{"compound": "WSSe", "space_group": "P-3m1", "method": "DFT (r2SCAN)", "hole eff. mass (directional harmonic avg.) [m_0]": 0.879}